First-principles data

1. ZrWN2 (space group P-3m1): DFT (PBE) lowest zone-center optical phonon frequency (negative if imaginary) 153.3 cm⁻¹
2. Pb2ZrSnO6 (space group R3m): MACE-MPA-0+D3(BJ) (machine-learned potential) lowest zone-center optical phonon frequency (negative if imaginary) -104.2 cm⁻¹
3. PbZnSSe (space group R3m): DFT (PBE) lowest zone-center optical phonon frequency (negative if imaginary) 28.34 cm⁻¹
4. AlBO3 (space group R-3c), fixed CrBO3 cell: PET-OMat-S (machine-learned potential) lowest zone-center optical phonon frequency (negative if imaginary) 224.1 cm⁻¹
5. hexagonal diamond Si (space group P63/mmc), -1% biaxial strain in the (10-10) plane: DFT (PBE) lowest zone-center optical phonon frequency (negative if imaginary) 96.33 cm⁻¹
6. CsCl-type MgSc, under uniaxial strain of +2% in the [110] direction: PET-MAD-S 1.6 (machine-learned potential) lowest zone-center optical phonon frequency (negative if imaginary) 264.8 cm⁻¹
7. CuPt-ordered GaP0.5As0.5 (space group R3m), biaxially strained by -1.5% in the (11-20) plane: PET-OMat-S (machine-learned potential) lowest zone-center optical phonon frequency (negative if imaginary) 60.14 cm⁻¹
8. TiNbRu2 (space group Fm-3m), at 15 GPa: DFT (PBEsol) lowest zone-center optical phonon frequency (negative if imaginary) 203.2 cm⁻¹